Calculated properties

Calculations on the (110) surface plane of beta-Zn$_2$V$_2$O$_7$ in C2/m (thickness t = 15.1 Å) with PBEsol yield a γ$_{surf}$ of 0.46 J m⁻².